Calculated properties

Formula & Symmetry & Method & Result \\
\hline
Zr$_{2}$PbC MAX phase & - & r²SCAN & ħω_p 4.89 eV; root-mean-square Fermi velocity 6.53 ×10⁵ m/s; interconnect figure of merit ρλ 14.1 ×10⁻¹⁶ Ω m²; plasma frequency along the direction where it is lowest 2.74 eV; highest plasma frequency ω$_{p}$ in any direction 5.66 eV; resistivity–mean free path product along the best axis 10.7 ×10⁻¹⁶ Ω m² \\
Sc$_{7}$Ir$_{2}$S$_{2}$ & Imm2 & r²SCAN & ħω_p 1.38 eV; root-mean-square Fermi velocity 1.68 ×10⁵ m/s; interconnect figure of merit ρλ 47.7 ×10⁻¹⁶ Ω m²; plasma frequency along the direction where it is lowest 0.81 eV; highest plasma frequency ω$_{p}$ in any direction 2.08 eV; resistivity–mean free path product along the best axis 22.2 ×10⁻¹⁶ Ω m² \\
MgAgCd$_{2}$ & Pmmn & r²SCAN & CIELAB lightness L* 91; CIELAB red-green coordinate a* -1; b* -2; C* (CIELAB color) 2 \\
CsAgSiO$_{3}$ & C2/m & r²SCAN & energy offset between the first and second valence bands 0.71 eV \\
Sr$_{2}$RhIrIn$_{4}$ & Amm2 & r²SCAN & electric field gradient V$_{zz}$ at Rh 6.03 ×10²¹ V/m²; electric field gradient asymmetry η at the rhodium nucleus 0.28 \\
CaZrSb2 & R-3m & r2SCAN+rVV10 & real dielectric function ε$_{1}$(633 nm) 2.9; dielectric loss factor ε″ at 633 nm wavelength 6.9 \\
NaSr2AcTe4 & P2/m & r2SCAN+rVV10 & mean Bader basin volume V$_{Bader}$ of Na 10.6 Å³; mean Bader basin volume V$_{Bader}$ of Sr 20.6 Å³; mean Bader basin volume V$_{Bader}$ of Ac 27.4 Å³; mean Bader basin volume V$_{Bader}$ of Te 53.6 Å³ \\
TaMo$_{2}$ & Cmcm & r²SCAN & theoretical VBM–CBM gap 0.0 eV \\
RbKH$_{2}$Br$_{4}$ & I422 & r2SCAN+rVV10 & mean Bader basin volume V$_{Bader}$ of Rb 27.1 Å³; mean Bader basin volume V$_{Bader}$ of K 22.4 Å³; mean Bader basin volume V$_{Bader}$ of H 3.9 Å³; mean Bader basin volume V$_{Bader}$ of Br 41.7 Å³ \\
BaAg2Zn3 & P6/mmm & r²SCAN & reflection dip wavelength λ$_{dip}$ 580 nm; reflectivity at the dip wavelength 70 % \\
InGa3Sn & P-1 & r²SCAN & ħω_p 7.50 eV; root-mean-square Fermi velocity 10.9 ×10⁵ m/s; interconnect figure of merit ρλ 10.3 ×10⁻¹⁶ Ω m²; plasma frequency along the direction where it is lowest 6.78 eV; highest plasma frequency ω$_{p}$ in any direction 8.30 eV; resistivity–mean free path product along the best axis 8.63 ×10⁻¹⁶ Ω m² \\
LaCu$_{3}$Ni$_{4}$O$_{12}$ & Im-3 & HSE & largest unsigned sphere-projected magnetic moment among nickel sites 1.17 μ_B; largest unsigned sphere-projected magnetic moment among copper sites 0.11 μ_B \\